Formula, Symmetry, System, Theory, Formation energy [eV per atom], lab value
D019 Fe₃Sn, P6₃/mmc, -, r2SCAN, 0.06, -
BaAgP, P63/mmc, -, PBE, -0.77, -
AcRu₂Si₂, I4/mmm, -, PBE, -0.82, -
Lu₃Zr₄Pd₈, I4mm, -, r2SCAN, -0.79, -
CsPaO₃, C2/m, -, r2SCAN, -3.25, -
La₃Cr₂N₆, I4/mmm, non-spin-polarized, r2SCAN, -1.16, -
Cs₂Cu(SH)S, P2₁/m, -, r2SCAN+rVV10, -0.91, -
CaAcNi4, P63mc, -, r2SCAN, -0.08, -
NaN3, P4/mbm, -, HSE06+D3, -0.02, NaN3 (R-3m): formation enthalpy = 21.7 kJ/mol (298.15 K)
NaGaTe₂, I-42d, -, r2SCAN+rVV10, -0.69, -
K₇LiSc₈Cl₁₆F₁₆, Fmm2, -, r2SCAN, -3.19, -
Al₂CO, Pna2₁, -, r2SCAN, -1.43, -
MoRe₂Se₄, P-1, -, r2SCAN+rVV10, -0.55, -
Zr₂TcOs, Fm-3m, -, r2SCAN, -0.56, -
PbHfO₄, P-42₁m, -, r2SCAN+rVV10, -2.39, -
Y4Ni2CdSn, I4/mcm, -, BEEF-vdW, -0.51, -
LiRhSb, P4/nmm, -, r2SCAN+rVV10, -0.60, -
Li₂BaI₄, I422, -, r2SCAN+rVV10, -1.64, -
CdTaF₇, Cmcm, -, r2SCAN, -3.16, -
CsTlCl₃, Fm-3m, -, r2SCAN+rVV10, -1.62, -
Cs2TeO3, P321, -, r2SCAN, -1.61, -
BiPO4, Cmcm, -, r2SCAN, -2.02, "BiPO4 (monoclinic, P21/c): formation enthalpy = -1173 kJ/mol"
LaTe₃, P2₁/m, -, rev-vdW-DF2, -0.90, -
Tc₂H, P-3m1, -, r2SCAN+rVV10, -0.10, -